TiBr3Cl in P2 | PBE+D3(BJ) (remark: doubtful) | hole eff. mass (directional harmonic avg.): 1.609 m₀